Computed values

Cu$_2$LaBaGe$_2$ (space group P$\bar{3}$m1) by PET-OMat-S (machine-learned potential) => formation energy per atom -0.52 eV per atom
Ac$_4$N$_2$SeO$_2$ (space group C2/m) by r²SCAN => formation energy per atom -2.25 eV per atom
ZrSiNbN$_3$ (space group P3m1) by RPA@r²SCAN => formation energy per atom -0.91 eV per atom
Bi$_4$Sb$_2$Se$_3$ (space group P$\bar{3}$m1) by PBEsol+D3(BJ) => formation energy per atom -0.17 eV per atom
Pt$_3$Co (space group I4/mmm) by RPA@PBEsol (remark: doubtful: it includes the strain energy of another functional's geometry) => formation energy per atom -0.11 eV per atom
Ca$_3$NF$_3$ (space group Pm$\bar{3}$m) by LDA => formation energy per atom -3.11 eV per atom
Na2MoOBr5 (space group I4mm) by LDA (remark: not the ground state; doubtful: it includes the strain energy of another functional's geometry) => formation energy per atom -1.48 eV per atom
TiHf$_2$N$_3$ (space group Immm) by PBEsol => formation energy per atom -1.87 eV per atom